Calculated properties

Within r²SCAN+rVV10, the (311) surface of In7AlP8 (space group #216) is found to have a γ_surf of 1.07 J m-2.
Within HSE, BaIn4Se7 (space group #7) is found to have a theoretical Eg^dir of 2.09 eV.
Within r²SCAN, BaCa2Ge3O9 (space group #2) (temperature: 300) is found to have a r2SCAN phonon thermal conductivity κph in the direction of best heat conduction at 300 K of 2.58 W/mK, an isotropic average of the lattice thermal conductivity tensor at 300 K without isotopic disorder (phonon Boltzmann equation, r2SCAN meta-GGA) of 2.27 W/mK, a τ_4ph⁻¹/τ_tot⁻¹ for heat-carrying modes (r2SCAN-BTE, T = 300 K) of 9.3 %, a mean free path above which phonons carry half of the heat at 300 K (Boltzmann transport, r²SCAN) of 23.5 nm, a lattice thermal conductivity along the a axis at 300 K from the Boltzmann transport equation with r2SCAN of 2.12 W/mK and a lattice contribution to the thermal conductivity along b at 300 K (Boltzmann transport, r2SCAN meta-GGA) of 2.34 W/mK.
TmOsH5 (space group #63) was studied in a model fitted to full electron-phonon transport (PBEsol, on bands fitted to HSE06's), where its optimized power factor S²σ for electron doping (directional mean, model calibrated on full matrix elements) equals 10 μW/(cm K²).
HfTiO4 (space group #13) was studied in r²SCAN with the gap of HSE06, with independent particles, where its Im(ñ) of the film at 365 nm equals 0.00 and its refractive index n of the film at 365 nm equals 2.38.
Within DD-r²SCANH with spin-orbit coupling, Mg2ZnF6 (space group Pnnm) is found to have a theoretical electronic band gap of 11.94 eV.
Within HSE, CdGa2GeAs4 (space group #82) is found to have a theoretical electronic band gap of 0.49 eV.
Cs2GeCl2F2 (space group Pnma) was studied in r²SCAN+rVV10, where its mass density equals 3.79 g/cm³, its energy above the convex hull of competing phases equals 40 meV atom⁻¹ and its E_coh equals 3.75 eV atom⁻¹.
Mg6Ge2C3 (space group Immm) was studied in HSE, where its theoretical Eg^dir equals 0.86 eV and its mass density equals 2.69 g/cm³.
Mo3C2 (space group #70) was studied in r²SCAN, where its bulk modulus equals 273 GPa.
Within r²SCAN+rVV10, the (211) surface of BiIn2Te4 (space group #87) is found to have a γ_surf of 0.38 J m-2.
Within r²SCAN, BiTe4I (space group P3m1) is found to have an εs of 70.6.